First-principles data

YIn₂AlN₄ (yttrium indium aluminum nitride) (P4/mmm) by SevenNet-l3i5 (machine-learned potential) (remark: without LO-TO splitting) → highest phonon wavenumber at q = 0 (without LO–TO splitting) 517 cm⁻¹
SrPd₄O₈ (strontium palladium oxide) (R3̄m) by CHGNet 0.3.0 (machine-learned potential) (remark: without LO-TO splitting) → highest phonon wavenumber at q = 0 (without LO–TO splitting) 455 cm⁻¹
Pd2SbTe3 (P-3m1) by PET-OMat-S (machine-learned potential) (remark: without LO-TO splitting) → highest phonon wavenumber at q = 0 (without LO–TO splitting) 188 cm⁻¹
CaRuFeP2 (I-4m2) by r²SCAN (remark: without LO-TO splitting) → highest phonon wavenumber at q = 0 (without LO–TO splitting) 422 cm⁻¹